Calculated properties

r²SCAN+D3(BJ) gives 3R-molybdenum diselenide a volume per atom of 20.5 Å3/atom. DFT (r2SCAN) predicts that Y2Ga2AlN5 (R3m) has a volume per atom of 13.8 Å3/atom. DFT (LDA) predicts that stannite Cu2ZnSiTe4 (I-42m) (at a pressure of 3 GPa) has a volume per atom of 24.0 Å3/atom. PET-OMat-S (machine-learned potential) gives AlBN2 (R3m) (under uniaxial strain of +0.75% in the [0001] direction) an orientation-averaged phonon thermal conductivity at 300 K of 32.75 W/(m K), a lattice thermal conductivity perpendicular to the c axis at 300 K of 35.17 W/(m K) and a mean phonon thermal conductivity κph at 300 K, excluding phonon-isotope scattering of 33.23 W/(m K). DFT (r2SCAN) gives ScZn3 (P63/mmc) a crystallographic density Dx of 6.228 g/cm³, a mean NN distance of 2.717 angstrom, a lattice parameter a of 5.858 angstrom, a length of lattice vector c of 4.326 angstrom and an average distance from the Sc site to its 12 nearest neighbors of 2.868 angstrom. PET-OMAD-S (machine-learned potential) predicts that TaNbAsSb (Pc) has a bulk modulus of 154 GPa. DFT (r2SCAN) gives Zr3AuZn2 (P4/mmm) a ρλ along the c-axis of 23.61 10⁻¹⁶ Ω m². vdW-DF2 predicts that Zr2RuIn (P4/mmm) (at a pressure of 16 GPa) (remark: without LO-TO splitting) has a highest phonon wavenumber at q = 0 (without LO–TO splitting) of 219 cm^-1. r²SCAN+rVV10 predicts that Cs2MnF5 (P4/mmm) has a ΔHf of -3.09 eV atom⁻¹. PBEsol0 gives InAl2As3 (Imm2) (at a pressure of 4 GPa) a theoretical energy gap of 2.54 eV. AM05 gives Zn3SnTe4 (I-42m) a volume per atom of 32.0 Å3/atom. MACE-MPA-0 (machine-learned potential) gives Y2ZnIn (P4/mmm) (under uniaxial strain of -1.2% in the [001] direction) (remark: without LO-TO splitting) a highest phonon wavenumber at q = 0 (without LO–TO splitting) of 140 cm^-1. DFT (r2SCAN) gives Ga3AlN2As2 (Pmm2) a ΔHf of -0.34 eV atom⁻¹. PET-MAD-S 1.6 (machine-learned potential) gives HfSc3Ga4Sb4 (I4mm) (lattice parameters set to HfTi3Ga4Sb4 values) (remark: without LO-TO splitting) a highest phonon wavenumber at q = 0 (without LO–TO splitting) of 321 cm^-1. DFT (r2SCAN) predicts that YbAg2Si2 (Fmmm) has a crystallographic density Dx of 7.981 g/cm³, a mean NN distance of 2.574 angstrom and an average distance between Ag and its 4 nearest neighbours of 2.586 angstrom. MACE-MPA-0 (machine-learned potential) predicts that NaAuBaTeSe (P2) (under uniaxial strain of -1.6% in the [010] direction) has an elastic strain energy of 0.527 meV atom⁻¹ and a σ_uniaxial (tensile > 0) of -0.314 GPa.